First-principles data

[r2SCAN ΔSCF on r2SCAN+rVV10 geometries] bare Ir(111) slab, surface Ir atom (bonded to 9 Ir, and to C of the adsorbate; 0.1 Å above the adsorbate-free surface's top heavy atom) beside intact adsorbed CH3, coverage = 0.98/nm2: core-level Ir 4f7/2 binding energy (from the Fermi level, calibrated to one measured line) = 60.49 eV, core-level Ir 4f7/2 binding-energy shift (relative to the substrate's own line) = -0.32 eV, initial-state part of the Ir 4f7/2 shift (relative to the substrate's own line) = -0.41 eV, final-state (screening) part of the Ir 4f7/2 shift (relative to the substrate's own line) = 0.09 eV